* osmium [No. 194], indium diffusing by the vacancy mechanism, substituting for Os, as a complex with a vacant Os site: r²SCAN (remark: this method missed its lab check on differences between solutes) activation energy of diffusion with equilibrium vacancies 5.82 eV, extrinsic diffusion activation energy (fixed vacancy concentration) 2.55 eV
* iridium oxide [No. 136], rhodium diffusing by the vacancy mechanism, Ir-site species + V_Ir pair, chemical-potential range cut off by elemental precipitation or spontaneous vacancies, stability against other compounds not imposed: RPBE on r2SCAN geometries (remark: the same calculation in r2SCAN missed its lab check; diffusion in real samples may be far faster) activation energy of diffusion with equilibrium vacancies, Ir-rich 6.10 eV, activation energy of diffusion with equilibrium vacancies, O-rich 4.28 eV
* HfC [Fm-3m], Al migration by the vacancy mechanism, on Hf's site, paired with a vacancy of Hf, rich limits set by the pure elements or spontaneous vacancies, ignoring other compounds: PBEsol on r2SCAN geometries (remark: the same calculation in r2SCAN missed its lab check; a lower path may be missing; diffusion in real samples may be far faster) activation energy of diffusion with equilibrium vacancies, Hf-rich 11.97 eV, activation energy of diffusion with equilibrium vacancies, C-rich 10.75 eV
* cobalt disilicide [No. 225], nickel diffusing by the vacancy mechanism, Ni on an Si site next to an Si vacancy, the lowest-energy complex having Ni shifted to Co's site, μ limits set by elemental references or spontaneous vacancies, other phases excluded: r²SCAN (remark: this method missed its lab check; an upper bound; a lower path may be missing; diffusion in real samples may be far faster) activation energy of diffusion with equilibrium vacancies, Co-rich 2.79 eV, activation energy of diffusion with equilibrium vacancies, Si-rich 3.40 eV
* MoSi2 [I4/mmm], V migration by the vacancy mechanism, on Mo's site, paired with a vacancy of Mo, rich limits set by the pure elements or spontaneous vacancies, ignoring other compounds: PBEsol on r2SCAN geometries (remark: the same calculation in r2SCAN missed its lab check; may not be converged with the cell's size; an upper bound; diffusion in real samples may be far faster) activation energy of diffusion with equilibrium vacancies, Mo-rich 10.04 eV, activation energy of diffusion with equilibrium vacancies, Si-rich 8.23 eV
* gold [No. 225], gold vacancy migration, host-atom diffusion: RPBE on r2SCAN geometries activation energy of diffusion with equilibrium vacancies 0.77 eV
* ruthenium monosilicide [No. 221], vanadium diffusing by the vacancy mechanism, Si-site species + V_Si pair, chemical-potential range cut off by elemental precipitation or spontaneous vacancies, stability against other compounds not imposed: optB86b-vdW on r2SCAN geometries (remark: the same calculation in r2SCAN missed its lab check; the lone guest isn't fully relaxed; a moment differs between the k-meshes; diffusion in real samples may be far faster) activation energy of diffusion with equilibrium vacancies, Ru-rich 3.53 eV, activation energy of diffusion with equilibrium vacancies, Si-rich 4.13 eV
* hafnium nitride [No. 225], bismuth diffusing by the vacancy mechanism, N-site species + V_N pair, chemical-potential range cut off by elemental precipitation or spontaneous vacancies, stability against other compounds not imposed: PBEsol on r2SCAN geometries (remark: the same calculation in r2SCAN missed its lab check; diffusion in real samples may be far faster) activation energy of diffusion with equilibrium vacancies, Hf-rich 2.83 eV, activation energy of diffusion with equilibrium vacancies, N-rich 4.73 eV
* tungsten carbide [No. 187], rhodium diffusing by the vacancy mechanism, W-site species + V_W pair, chemical-potential range cut off by elemental precipitation or spontaneous vacancies, stability against other compounds not imposed: optB86b-vdW on r2SCAN geometries (remark: the same calculation in r2SCAN missed its lab check; diffusion in real samples may be far faster) activation energy of diffusion with equilibrium vacancies, W-rich 9.87 eV, activation energy of diffusion with equilibrium vacancies, C-rich 9.38 eV
* niobium disilicide [No. 180], platinum diffusing by the vacancy mechanism, Nb-site species + V_Nb pair, chemical-potential range cut off by elemental precipitation or spontaneous vacancies, stability against other compounds not imposed: r²SCAN (remark: this method missed its lab check; an upper bound; diffusion in real samples may be far faster) activation energy of diffusion with equilibrium vacancies, Nb-rich 8.46 eV, activation energy of diffusion with equilibrium vacancies, Si-rich 6.85 eV
* tungsten disilicide [No. 139], yttrium diffusing by the vacancy mechanism, W-site species + V_W pair, chemical-potential range cut off by elemental precipitation or spontaneous vacancies, stability against other compounds not imposed: PBEsol on r2SCAN geometries (remark: the same calculation in r2SCAN missed its lab check; may not be converged with the cell's size; an upper bound; diffusion in real samples may be far faster) activation energy of diffusion with equilibrium vacancies, W-rich 8.99 eV, activation energy of diffusion with equilibrium vacancies, Si-rich 7.66 eV
* AlOs [No. 221], vanadium diffusing by the vacancy mechanism, V on an Os site next to an Os vacancy, the lowest-energy complex having V shifted to Al's site, μ limits set by elemental references or spontaneous vacancies, other phases excluded: RPBE on r2SCAN geometries (remark: the same calculation in r2SCAN missed its lab check; an upper bound; diffusion in real samples may be far faster) activation energy of diffusion with equilibrium vacancies, Os-rich 3.46 eV, activation energy of diffusion with equilibrium vacancies, Al-rich 2.73 eV